Simulation summary

Within LDA, In3La [Pm-3m, #221] (at the lattice parameters of LuIn3) (remark: without LO-TO splitting) is found to have an ω_max(Γ) of 187 1/cm.